DFT results

Calculations on M'-type LuTaO4 with r2SCAN yield an avg. distance from Lu to its 6 NNs of 2.278 Å.

Calculations on Lu4As2SbBi (P2/m) with r2SCAN yield an avg. distance from Lu to its 6 NNs of 2.958 Å.

Calculations on Y3LuAs2SbBi (Pm) with r2SCAN yield an avg. distance from Lu to its 6 NNs of 2.984 Å and an avg. distance from Y to its 6 NNs of 3.015 Å.